DFT results

Q: What does HSE06 give for Zn₂PbGeAs₄ (space group I4̄)?
A: The calculated electronic band gap is 0.31 eV.

Q: What does HSE06 give for SrGaN (space group P4/nmm)?
A: The phonon mean-free-path at a normalised accumulated thermal conductivity of 0.5 at room temperature (Peierls–Boltzmann equation, HSE06) is 5.6 nm and the relative contribution of four-phonon processes to the scattering of heat-carrying modes at room temperature, from the Boltzmann transport equation with HSE06 is 27.9 %.

Q: What does r2SCAN give for ZrNbFe₄ (space group F4̄3m)?
A: The crystallographic density D_x is 7.89 g/cc, the ΔE vs. competing phases is 28 meV atom⁻¹, the cohesion energy is 5.22 eV atom⁻¹ and the electronic density of states at the Fermi level N(E_F) is 0.84 per eV per atom.

Q: What does r2SCAN give for Sr₆BiO₈ (space group Fm3̄m)?
A: The width of the transparency window above the lowest plasmon is 1.78 eV, the width of the photon-energy range with indefinite permittivity is 0.00 eV, the CIELAB chroma C*_ab is 10, the L* is 43, the CIELAB a* is -7 and the CIELAB yellow-blue coordinate b* is 6.

Task: estimate the HSE06 result for SrLaAlO₄ (space group Cmcm).
Answer: calculated electronic band gap 4.67 eV

Task: estimate the r2SCAN+U+rVV10 result for Mg₂VBr₆ (space group C2/m).
Answer: largest local moment 2.58 μ_B, magnetization 0.00 T and min(E_non-FM) − E_FM -6 meV per magnetic atom

Q: What does r2SCAN give for Ba₆IrO₂ (space group C2/c)?
A: The volume is 44.3 Å3/atom.

Task: estimate the Boltzmann equation in r2SCAN result for Be₄Te₃Se (space group P4̄m2).
Answer: κ_ph anisotropy ratio (max/min, 300 K, r2SCAN-BTE) 1.46, 300 K lattice thermal conductivity (LTC) in the lowest-κ direction from r2SCAN Boltzmann transport calculations 30.46 W/(m K), mean fractional phonon linewidth ⟨Γ/ω⟩ at room temperature from r²SCAN 0.4 % and BTE-calculated mean phonon thermal conductivity κ_ph at room temperature using the r²SCAN functional 39.72 W/(m K)